{"formula": "Ti₁₂MnAl₃", "sg": "P-6m2", "xc": "r2SCAN meta-GGA", "formation energy [eV per atom]": -0.21}
{"formula": "BaYNiO₄", "sg": "P2₁/m", "xc": "r²SCAN+U", "formation energy [eV per atom]": -2.64}
{"formula": "Tl2WO6", "sg": "P2/c", "xc": "r2SCAN meta-GGA", "formation energy [eV per atom]": -1.47}
{"formula": "Au₂AgGa", "sg": "Pnma", "xc": "r2SCAN meta-GGA", "formation energy [eV per atom]": -0.09}
{"formula": "CoNi₂P", "sg": "Pnma", "xc": "r²SCAN+rVV10", "formation energy [eV per atom]": -0.33}
{"formula": "PdGaF7", "sg": "Immm", "xc": "r²SCAN+rVV10", "formation energy [eV per atom]": -1.79}
{"formula": "BaCl₂F₈", "sg": "I-4", "xc": "r2SCAN meta-GGA", "formation energy [eV per atom]": -1.65}
{"formula": "Ni (nickel)", "sg": "Fm-3m", "case": "nonmagnetic calculation", "xc": "r2SCAN meta-GGA", "formation energy [eV per atom]": 0.13}
{"formula": "BaOsO₃", "sg": "P6₃/mmc", "xc": "r2SCAN meta-GGA", "formation energy [eV per atom]": -1.95}
{"formula": "Ge2SiO6", "sg": "Pbcn", "xc": "HSE06 hybrid DFT", "formation energy [eV per atom]": -1.99}
{"formula": "AgPS₄", "sg": "P-1", "xc": "rev-vdW-DF2", "formation energy [eV per atom]": -0.08}
{"formula": "I-copper tungsten sulfide", "sg": "I-42m", "xc": "r²SCAN+rVV10", "formation energy [eV per atom]": -0.52}
{"formula": "YAlB₂O₆", "sg": "C2/c", "xc": "r²SCAN0", "formation energy [eV per atom]": -3.20}
{"formula": "CaB₂SeO₆", "sg": "P3₂", "case": "nonmagnetic calculation", "xc": "r2SCAN meta-GGA", "formation energy [eV per atom]": -2.30}
{"formula": "Zr3SnGe3", "sg": "Immm", "case": "no spin", "xc": "r2SCAN meta-GGA", "formation energy [eV per atom]": -0.57}
{"formula": "Y₂FeRuC₂", "sg": "P4₂/mcm", "xc": "DFT (PBEsol)", "formation energy [eV per atom]": -0.24}